DFT results

The reaction N-H* + Mo(NtBu)2(NMe2)2 → N-Mo(NtBu)2(NMe2)* + HNMe2 (Mo(NtBu)2(NMe2)2 = bis(tert-butylimido)bis(dimethylamido)molybdenum) on AlN(0001) with θ(NH2) = 0.75 and θ(NH3) = 0.25 per top-layer Al atom (supercell area of 1.00 nm²) was studied in r2SCAN+rVV10 (remark: not checked against measurements; the gaseous product is hardly bound there; the polar slab has an unscreened field), where its reaction energy before product desorption, relative to the separated reactants equals 0.23 eV.